Q: What does harmonic transition-state theory on rev-vdW-DF2 give for the reaction Rh(C2H4)2(acac)* → Rh(CH3C(O)CHC(CH2)O)(C2H4)2* + H* on Rh(111) precovered with 6.4 CH3 per nm² (1.57 nm² cell, acac: acetylacetonate) (remark: this method missed its lab check on clean surfaces' barriers; the barrier may be too high, as the path starts above the reactants' lowest state; may be too fast, as any rise to the separated fragments isn't counted)?
A: The log₁₀ of the forward rate constant k_f (s⁻¹) at 200 °C is 1.5, the log₁₀ of the forward rate constant k_f (s⁻¹) at 300 °C is 3.0 and the log₁₀ of the forward rate constant k_f (s⁻¹) at 400 °C is 4.2.

Q: What does harmonic transition-state theory on r²SCAN+rVV10//rev-vdW-DF2 give for the decomposition of surface-bound HCHO to surface-bound CH2 and O on Ru(0001) with 11.8 coadsorbed F atoms per nm² (slab cell with a surface area of 1.02 nm²) (remark: the same calculation in rev-vdW-DF2 missed its lab check on clean surfaces' barriers; the barrier may be far too high, as the path may not begin at the reactant's lowest pose)?
A: The log₁₀ of the forward rate constant k_f (s⁻¹) at 200 °C is -9.8, the log₁₀ of the forward rate constant k_f (s⁻¹) at 300 °C is -6.0, the log₁₀ of the forward rate constant k_f (s⁻¹) at 400 °C is -3.3, the common logarithm of the rate constant of the back reaction in s⁻¹ per site, at 300 °C and unit coverages is -0.8 and the log10 of the unblocked reaction probability per gas-surface encounter at 300 °C (no blocking by the layer) is -12.0.